GeSbF₅ [P1]
functional: r2SCAN+rVV10
effective mass of holes at an angle of 11° to [11̄1]: 4.2 m0
effective mass of holes at an angle of 15° to [101̄]: 5.1 m0
effective mass of holes at an angle of 14° to [111]: 9.3 m0

C₄H₈Br₄STe [P1̄]
functional: r2SCAN+rVV10
effective mass of electrons at an angle of 11° to the crystallographic c axis: 0.95 m0
electron effective mass in a direction tilted 6 degrees from the a axis: 1.1 m0
me* at 4° from the (010) plane normal: 4.6 m0

Ca₂GdO₃ [P3̄m1]
functional: r²SCAN
plasma energy ħω_p: 2.75 eV
vF,rms: 4.89 ×10⁵ m/s
resistivity–mean free path product (ρλ): 32.9 ×10⁻¹⁶ Ω m²
minimum plasma frequency: 0.85 eV
maximum plasma energy ħω_p: 3.31 eV
resistivity × MFP along the best axis: 22.7 ×10⁻¹⁶ Ω m²

SrGa₂Al [Pnma]
functional: r²SCAN
remark: metallic, and in good metals electrons carry most of the heat
bulk/shear modulus ratio: 1.32
longitudinal elastic wave velocity (vl): 4.94 km/s
shear sound velocity: 3.03 km/s
average speed of sound: 3.35 km/s
θD: 351 K
theoretical minimum κL: 0.76 W/m-K

BaSrAgSb [F4̄3m]
functional: r2SCAN+rVV10
splitting of the top two valence bands: 1.53 eV

yttrium oxytelluride [I4/mmm]
functional: r²SCAN
valence-band hole effective mass within the ab plane: 0.32 m0
effective hole mass along the crystallographic c axis: 6.6 m0

Ca2AgTeO6 [P1]
functional: r²SCAN
maximum integrated spin magnetization within an atomic sphere: 0.43 μ_B

LiTaIrAl [F4̄3m]
functional: r2SCAN + SOC
SOC-induced valence-band spin splitting: 220 meV
conduction-electron spin splitting: 0.00 meV
k-linear conduction-band spin-splitting coefficient: 0.19 eV Å

Y2VCo16 [R3m]
functional: r2SCAN + SOC
V orbital magnetic moment (spin quantization axis along c): -0.008 μ_B
V orbital moment for magnetization along the a axis: -0.033 μ_B

Y4Pd2Cu [R-3m]
functional: r²SCAN
modulus of rigidity (G): 24.5 GPa
Young's modulus (Y): 66.2 GPa
ν: 0.35
density: 6.29 g cm⁻³
bulk modulus B: 72.8 GPa
universal elastic anisotropy (AU): 0.87

Ni₂IBr₃ [P3̄m1]
functional: r2SCAN+U+rVV10 shifted to the HSE06 gap
RI at 589 nm (polarization ⊥ c): 2.30
c-axis refractive index at 589 nm: 2.22

IrPdZn5 [P4/mmm]
functional: r²SCAN
total DOS at the Fermi energy calculated with SOC: 0.32 per eV per atom

RbNaTeBr₆ [P312]
functional: HSE06
theoretical electronic band gap: 3.25 eV

AgCuTiSe₃ [P2₁/m]
functional: r²SCAN
m*_DOS (electrons): 3.5 m0
300 K effective density of conduction-band states NC: 1.6e+20 cm⁻³
energy separation between the two lowest conduction bands: 0.04 eV
mh: 0.43 m0
density of states effective mass of holes: 1.0 m0
NV (300 K): 2.5e+19 cm⁻³

La₂Mn₂C₃ [C2/m]
functional: r²SCAN
atomic volume: 15.1 Å^3/atom

CeMnSi₂ [Cmcm]
functional: r²SCAN
electronic density of states at the Fermi level N(EF): 0.70 per eV per atom